First-principles data

monoclinic HfO2 [P21/c], Al on Hf's site next to S on O's site, charge -1, on the O site with 4 Hf at 2.14 to 2.25 Å, atom: Hf with 6 O at 2.02 to 2.25 Å and 1 S at 2.48 Å, 2.5 Å from the defect
functional: r2SCAN
ground-state Bader charge of Hf: 2.58 e
shift in the QTAIM atomic charge of Hf from its value in the defect-free crystal: -0.07 e